* ZrMnPt2 (P4/mmm), neutral Pt-on-Zr antisite, 32-atom cell: r²SCAN mean outward displacement of first-shell atoms from the defect site -0.027 Å, greatest distance moved by any host atom 0.141 Å
* (110)-oriented tetragonal Al<sub>4</sub>Ni<sub>5</sub>Zr surface (No. 123), 6.1 Å thick: DFT-LDA (remark: doubtful: it includes the strain energy of another functional's geometry) surface formation energy 2.05 J/m^2
* (110)-oriented orthorhombic Mo<sub>2</sub>NbW<sub>3</sub> surface (No. 74), 4.0 Å thick: HSE work function 4.17 eV
* (11-20)-oriented trigonal CdPbS<sub>3</sub>Sn surface (No. 156), 4.0 Å thick: r2SCAN+rVV10 EA 3.08 eV
* monoclinic F<sub>8</sub>FeSb<sub>2</sub> (No. 12): GGA-PBEsol volume 14.8 Å³ per atom
* Ba3Hf2O7 (I4/mmm), V substituting for Hf, 1 in 4: HSE (remark: doubtful) calculated widest gap in the density of states around E<sub>F</sub> 2.929 eV, net spin magnetisation per cell 1 μB
* monoclinic Cs<sub>3</sub>KLi<sub>2</sub>Sb<sub>2</sub> (No. 6): GGA-PBEsol electron effective mass m* 0.19 m₀
* tetragonal AuCu<sub>3</sub>Zn<sub>4</sub> (No. 123), In<sub>Zn</sub> center, 1/16 substitution: WC density of states within about 0.4 eV of the Fermi energy 0.240 states/eV per atom
* monoclinic GeSbSe (No. 12), free-standing 2D crystal, 1 layer thick: MACE-MPA-0+D3(BJ) (machine-learned potential) cleavage energy E<sub>cl</sub> 0.45 J/m^2
* (010)-oriented monoclinic Hf<sub>2</sub>NiP surface (No. 11), 5.3 Å thick: DFT-LDA (remark: doubtful: it includes the strain energy of another functional's geometry) surface formation energy 2.70 J/m^2
* tetragonal GaLuNiSc (No. 139): DFT-LDA density of states within about 0.4 eV of the Fermi energy 0.625 states/eV per atom
* (11-20)-oriented rhombohedral CuRh<sub>3</sub> surface (No. 166), 8.0 Å thick: HSE calculated energy gap 0.00 eV
* Fr2Pd3Te4 (Fmmm), (110) surface, 11.9 Å film: PET-MAD-S 1.6 (machine-learned potential) surface formation energy 0.52 J/m^2
* rhombohedral LaLuO<sub>2</sub> (No. 166): HSE calculated energy gap 0.00 eV
* hexagonal AgAlCo<sub>2</sub> (No. 187): PBEsol+DMFT maximum dynamically screened moment of a d shell in the paramagnetic state 0.491 μB, largest equal-time local magnetic moment of any d shell 1.494 μB
* (10-11)-oriented trigonal Ni<sub>2</sub>Pd surface (No. 164), 8.8 Å thick: r2SCAN+rVV10 magnetization M 0.66 μB per atom